First-principles data

Calculations on KNa$_{2}$PO$_{4}$ (I-42m) with HSE06+BSE yield a binding energy of the lowest direct exciton of 1.382 eV and a refractive index at 589 nm with excitons of 1.579. Calculations on K$_{2}$H$_{4}$CoTe$_{2}$O$_{10}$ (P-1) with hybrid DFT (HSE06) yield a computed band gap of 1.71 eV. With B1WC, we obtain for InAl$_{3}$Te$_{4}$ (P6$_{3}$mc) a computed band gap of 1.47 eV. With rev-vdW-DF2, we obtain for orthorhombic mercury(II) oxide (biaxially strained by -0.8% in the (010) plane) a hole mass (harmonic mean over directions) of 1.247 m_e, an energy relative to the unstrained cell of 0.867 meV/atom and a mean in-plane stress, positive in tension of -0.895 GPa. With DFT (PBEsol), we obtain for AuAgF$_{6}$ (P3) an energy of formation of -0.95 eV/atom. With DFT (r2SCAN), we obtain for Ti$_{5}$W$_{3}$CN$_{3}$ (Imm2) an energy of formation of -0.84 eV/atom. With DFT (r2SCAN), we obtain for TiMnFePt (F-43m) (remark: doubtful) an elastic constant C12 of 135.1 GPa, an elastic constant C44 of 85.37 GPa, a largest spin moment on one atom of 3.735 μB, an orbital moment of the most magnetic element of 0.027 μB, a Poisson's ratio (Hill average) of 0.335 and a longitudinal speed of sound in a polycrystal of 4.742 km/s. With rSCAN, we obtain for KS (dipotassium disulfide) (P6$_{3}$/mmc) (wurtzite input cell) a density of states within about 0.2 eV of the Fermi level of 3.320 states/eV per atom and a mean Fermi velocity of 0.701 10⁵ m/s.